Simulation summary

| formula | space group | case | functional | remark | result |
|---|---|---|---|---|---|
| Ag2AuPt | P-6m2, No. 187 | - | PBEsol | without LO-TO splitting | highest phonon wavenumber at q = 0 (without LO–TO splitting) 180 cm⁻¹ |
| Rh2YAs2(100) surface | P4/nmm, No. 129 | 8.3 Å slab | r²SCAN | - | density of states within about 0.2 eV of the Fermi energy 0.492 states/eV per atom |
| V2Nb5CN6 | P3m1, No. 156 | - | LDA | - | density of states within about 0.4 eV of the Fermi energy 0.323 states/eV per atom |
| Zr2Ti4C5 | C2/m, No. 12 | point defect Na_Zr, 1 out of 6 | optB88-vdW | - | density of states within about 0.4 eV of the Fermi energy 0.387 states/eV per atom |
| Ti6Ga2O | Fm-3m | neutral Ga vacancy, 36-atom cell | PBEsol | doubtful: the moment doesn't fit the electron count, so bands are partly filled on this k-mesh | total magnetization of the cell 1.619 Bohr magnetons; largest on-site spin moment 0.058 Bohr magnetons |
| LuPb2 | I4/mmm | (101) surface, 10.9 Å film | HSE06 | doubtful | density of states within about 0.2 eV of the Fermi energy 0.610 states/eV per atom |
| europium hafnate pyrochlore | - | neutral point defect V_Eu, 44-atom supercell | EV93 | - | density of states within about 0.4 eV of the Fermi energy 0.600 states/eV per atom; electron spin polarization in an energy window around EF 85.60 %; total magnetization of the cell 39 Bohr magnetons; largest on-site spin moment 5.985 Bohr magnetons |
| Ba2GeO4 | I4/mmm | (001) surface, 19.4 Å film | MACE-MPA-0 (machine-learned potential) | - | surface energy σ 0.42 J m⁻² |
| CuSrO2 | Cmcm, No. 63 | point defect Sb_Cu, 1 out of 8 | r²SCAN | - | a 3.629 angstrom; unit-cell parameter b 16.27 angstrom; lattice constant c 3.974 angstrom; average distance from the dopant site to its 4 nearest neighbors 2.045 angstrom; lattice volume change on a per-atom basis 2.901 % |
| IrZrP(100) surface | Pnma, No. 62 | 16.2 Å slab | r2SCAN+SOC | doubtful: it includes the strain energy of another functional's geometry | surface energy σ 2.46 J m⁻² |
| K2LiAlH6 | Fm-3m | - | PBEsol | - | calculated Eg 2.34 eV |
| CrCuSr2O3S(100) surface | P4/nmm, No. 129 | 3.9 Å slab | PBEsol | - | largest on-site spin moment 2.312 Bohr magnetons |
| NiK2O2(110) surface | I4/mmm, No. 139 | 11.1 Å slab | HSE06 | - | surface energy σ 0.19 J m⁻² |
| D03 Fe3Ge(110) surface | - | 4.0 Å slab | HSE06 | - | magnetization M 2.30 μB per atom |
| BiCaBS4 | C2/m, No. 12 | - | rVV10 | - | CBM effective mass 0.37 m₀ |
| Ga4MgSr | P-6m2, No. 187 | - | PET-OMat-S (machine-learned potential) | - | modulus of rigidity (Hill average) 13.85 GPa; Hill-averaged Young's modulus 36.80 GPa; elastic modulus C11 75.80 GPa; elastic modulus C12 32.34 GPa; elastic modulus C13 36.31 GPa; elastic modulus C33 30.63 GPa |